{"formula": "triclinic C₂₂H₁₆N₂", "sg": "P1̄, No. 2", "xc": "r²SCAN+rVV10", "average H Bader charge [e]": 0.07}